First-principles data

crystal	system	theory	remark	initial-state O 1s binding-energy shift (relative to its element's mean in the defect-free film) [eV]	initial-state O 1s binding-energy shift (relative to the same atom without the defect) [eV]
low-density amorphous structure of InGaZnO4 at 5.53 grams per cubic centimetre	O atom (bonded to 3 In and 1 Zn; 3.40 Å from the defect) at an O vacancy (charge 0; the missing O was bonded to 3 In and 1 Ga; nearest metals In at 1.7 Å, Ga at 1.8 Å, In at 2.4 Å, In at 2.6 Å and Zn at 3.3 Å)	DFT (r2SCAN)	not checked against measurements; a learned potential made the glass; with the core hole its sign may differ	-0.44	-0.10